Computed values

Crystal	Case	Functional	Remark	Result
SiO2 on Si(001)	Si atom (bonded to 3 Si at 2.31 to 2.34 Å and 1 In at 2.52 Å; bonded to the added In; 5.2 Å into the Si from the interface) at In on Si's site with added H (charge 0; 3.2 Å into the Si from the interface) in a stack	PBEsol ΔSCF on HSE06 geometries	atoms' shifts narrowly missed their lab check; one small model of the interface; the frozen core made Si's shifts 12% too large in test molecules	ΔBE(Si 2p) vs. the interior mean of defect-free Si -0.36 eV; Si 2p binding energy shift due to initial-state effects, relative to the line averaged over the silicon interior before the defect is introduced -0.32 eV; final-state contribution to the Si 2p core-level shift relative to the mean line inside defect-free Si -0.04 eV
nitrided SiO$_2$ on the (11$\bar{2}$0) face of 4H-SiC	Si atom (bonded to 1 H at 1.80 Å and 4 C at 1.89 to 1.93 Å; bonded to the added H; 5.3 Å into the 4H-SiC from the interface) at interstitial H (charge -1; 6.8 Å into the 4H-SiC from the interface) in a stack	PBEsol ΔSCF on HSE06 geometries	atoms' shifts narrowly missed their lab check; one small model of the interface; the frozen core made Si's shifts 12% too large in test molecules	Si 2p XPS peak shift toward higher binding energy relative to the mean line inside defect-free 4H-SiC -0.62 eV; Si 2p binding energy shift due to initial-state effects, relative to the line averaged over the 4H-SiC interior before the defect is introduced -0.58 eV; screening contribution to the Si 2p binding-energy shift, referenced to the average peak position inside the 4H-SiC without the defect -0.04 eV